Calculated properties

formula & space group & functional & remark & mixing enthalpy with respect to P4/mmm Cs$_{2}$ZnF$_{5}$ and P4/mmm Cs$_{2}$ZnCl$_{5}$ [meV atom⁻¹] \\
\hline
Cs$_{2}$ZnCl$_{2}$F$_{3}$ & #65 & r2SCAN & doubtful: the cell and its end members may not have kept one structure & -43.58 \\